Calculated properties

HSE predicts that niobium at an interstitial site in diamond cubic Si (Fd-3m) (charge +1, spin 1, about C3v symmetry, nucleus: Si with 4 Si at 2.35 to 2.44 Å and 1 Nb at 2.75 Å, 2.75 Å from the atom with the most spin, mean of 3 alike) (remark: sensitive to the k-mesh; the isotropic part lacks core polarization) has an A<sub>iso</sub>(²⁹Si) of -4.31 MHz and an axial component b of the ²⁹Si hyperfine tensor (A∥ = a + 2b) of -7.30 MHz.